According to PBEsol+DMFT, the point defect Fe_{Mn} in cubic perovskite thallium manganese chloride (Pm3̄m) (1 in 6) has a long-time d-shell moment in the paramagnet (maximum over sites) of 4.842 Bohr magnetons and a maximum equal-time d-shell moment of 4.858 Bohr magnetons.
According to PBEsol+DMFT, a film, in (001) orientation, of PtNi (about 8 Å thick, with Ru for the outermost Ni) has a long-time d-shell moment in the paramagnet (maximum over sites) of 0.697 Bohr magnetons, a maximum equal-time d-shell moment of 1.744 Bohr magnetons and a quasiparticle mass renormalisation of 1.516.
According to PBEsol+DMFT, Mg2MnCdS2Te2 (Cm) has a long-time d-shell moment in the paramagnet (maximum over sites) of 4.830 Bohr magnetons and a maximum equal-time d-shell moment of 4.848 Bohr magnetons.
According to PBEsol+DMFT, the (100) face of AuNbHf (P4/nmm) (5.1 Å film) has a long-time d-shell moment in the paramagnet (maximum over sites) of 0.171 Bohr magnetons, a maximum equal-time d-shell moment of 1.801 Bohr magnetons and a quasiparticle mass renormalisation of 1.062.
According to PBEsol+DMFT, the (0001) face of Au₄Nb (R3̄m) (11.9 Å film) has a long-time d-shell moment in the paramagnet (maximum over sites) of 0.131 Bohr magnetons, a maximum equal-time d-shell moment of 1.754 Bohr magnetons and a quasiparticle mass renormalisation of 1.081.
At the PBEsol+DMFT level, ScVAu4 (P4/mmm) shows a long-time d-shell moment in the paramagnet (maximum over sites) of 2.384 Bohr magnetons and a maximum equal-time d-shell moment of 2.858 Bohr magnetons.
According to PBEsol+DMFT, a sheet of Ni5SiSe2 (I4/mmm) (2 layers) has a long-time d-shell moment in the paramagnet (maximum over sites) of 0.087 Bohr magnetons, a maximum equal-time d-shell moment of 1.025 Bohr magnetons and a quasiparticle mass renormalisation of 1.333.
According to PBEsol+DMFT, AuNb₂ (P4/nmm) has a long-time d-shell moment in the paramagnet (maximum over sites) of 0.140 Bohr magnetons, a maximum equal-time d-shell moment of 1.771 Bohr magnetons and a quasiparticle mass renormalisation of 1.115.
According to PBEsol+DMFT, the point defect Zn_{Cu} (site 1 of 3) in Mo₂Cu₃O₉ (P1̄) (1 in 6) has a long-time d-shell moment in the paramagnet (maximum over sites) of 0.839 Bohr magnetons and a maximum equal-time d-shell moment of 0.942 Bohr magnetons.
According to PBEsol+DMFT, the (001) surface of IrRh8 (I4/mmm) (3.8 Å film) has a long-time d-shell moment in the paramagnet (maximum over sites) of 0.260 Bohr magnetons, a maximum equal-time d-shell moment of 1.337 Bohr magnetons and a quasiparticle mass renormalisation of 1.311.
According to PBEsol+DMFT, a neutral Fe vacancy (site 2 of 2) in Ba2LaFe3O9 (P-3m1) (45-atom cell) has a long-time d-shell moment in the paramagnet (maximum over sites) of 3.756 Bohr magnetons and a maximum equal-time d-shell moment of 3.916 Bohr magnetons.
At the PBEsol+DMFT level, the (0001) face of Ni (nickel) (R3̄m) (12.0 Å film) shows a long-time d-shell moment in the paramagnet (maximum over sites) of 0.550 Bohr magnetons, a maximum equal-time d-shell moment of 1.045 Bohr magnetons and a quasiparticle mass renormalisation of 2.724.
According to PBEsol+DMFT, CrWNbN₃ (Cm) has a long-time d-shell moment in the paramagnet (maximum over sites) of 3.343 Bohr magnetons and a maximum equal-time d-shell moment of 3.542 Bohr magnetons.
At the PBEsol+DMFT level, Ti-site vanadium in FeTiBa₂O₆ (Fm3̄m) (1 in 4) shows a long-time d-shell moment in the paramagnet (maximum over sites) of 4.368 Bohr magnetons and a maximum equal-time d-shell moment of 4.439 Bohr magnetons.
At the PBEsol+DMFT level, the (112̄0) face of NiFe₂Mn (R3̄m) (4.9 Å film) shows a long-time d-shell moment in the paramagnet (maximum over sites) of 3.182 Bohr magnetons and a maximum equal-time d-shell moment of 3.458 Bohr magnetons.
At the PBEsol+DMFT level, the point defect Au_{Co} in AlCoMn₂ (F4̄3m) (12.5% Au) shows a long-time d-shell moment in the paramagnet (maximum over sites) of 3.308 Bohr magnetons and a maximum equal-time d-shell moment of 3.523 Bohr magnetons.
According to PBEsol+DMFT, a film, in (100) orientation, of IrFe₃ (about 8 Å thick ({0001} on the underlying hexagonal axes), with Mn for the outermost Fe) has a long-time d-shell moment in the paramagnet (maximum over sites) of 2.415 Bohr magnetons and a maximum equal-time d-shell moment of 3.007 Bohr magnetons.
According to PBEsol+DMFT, the (001) face of Rh₂Ir (I4₁/amd) (11.4 Å film) has a long-time d-shell moment in the paramagnet (maximum over sites) of 0.150 Bohr magnetons, a maximum equal-time d-shell moment of 1.318 Bohr magnetons and a quasiparticle mass renormalisation of 1.140.
According to PBEsol+DMFT, the point defect Ag_{Ga} in D019 GaFe₃ (P6₃/mmc) (1 in 6) has a long-time d-shell moment in the paramagnet (maximum over sites) of 1.607 Bohr magnetons and a maximum equal-time d-shell moment of 2.255 Bohr magnetons.
According to PBEsol+DMFT, the (110) face of PdCoTi₄ (P4/mmm) (8.5 Å film) has a long-time d-shell moment in the paramagnet (maximum over sites) of 0.626 Bohr magnetons, a maximum equal-time d-shell moment of 1.775 Bohr magnetons and a quasiparticle mass renormalisation of 1.420.
According to PBEsol+DMFT, MoGe2 (P6222) has a long-time d-shell moment in the paramagnet (maximum over sites) of 0.035 Bohr magnetons, a maximum equal-time d-shell moment of 1.727 Bohr magnetons and a quasiparticle mass renormalisation of 1.075.
At the PBEsol+DMFT level, the (010) face of VO₂ (vanadium dioxide) (P1̄) (10.0 Å film) shows a long-time d-shell moment in the paramagnet (maximum over sites) of 1.901 Bohr magnetons and a maximum equal-time d-shell moment of 2.154 Bohr magnetons.
According to PBEsol+DMFT, the point defect Cu_{Ni} in Ni₂SiO₄ (nickel orthosilicate) (Fd3̄m) (1 in 8) has a long-time d-shell moment in the paramagnet (maximum over sites) of 1.878 Bohr magnetons and a maximum equal-time d-shell moment of 1.909 Bohr magnetons.
According to PBEsol+DMFT, TiKS₂ (R3̄m) has a long-time d-shell moment in the paramagnet (maximum over sites) of 0.468 Bohr magnetons, a maximum equal-time d-shell moment of 1.540 Bohr magnetons and a quasiparticle mass renormalisation of 1.524.